r2SCAN+rVV10 gives the etch step (*Si)2(*SiH)Si• + PF5(g) → (*Si)2(*SiH)SiF + PF4(g) (the dangling bond taking F from PF5) on Si(100)-(2×1):H with one H per dimer atom (1.18 nm² cell) (remark: its k-points omit Γ, so the gap may be too wide) an energy of the highest occupied state of the initial slab, referenced to vacuum of -5.10 eV and a slab conduction band minimum (CBM) including surface states, relative to vacuum, before reaction of -3.97 eV.

r2SCAN+rVV10 gives the reaction O-SiMe2Cl* + H2O → O-SiMe2(OH)* + HCl (co-reactant's ligand exchange; following O-H* + SiMe2Cl2 → O-SiMe2Cl* + HCl; the grafted Si is bonded to one O of the surface) on amorphous SiO2 with 4.1 OH per nm² (1.45 nm² cell) (remark: one patch of a glass that a learned potential made) an energy of the slab's highest occupied state with respect to vacuum prior to reaction of -7.84 eV, a lowest unoccupied orbital energy of the unreacted slab on the vacuum scale of -1.67 eV and a change in outward electric dipole moment per cell on forming the activated complex from the unreacted surface of -0.20 e Å.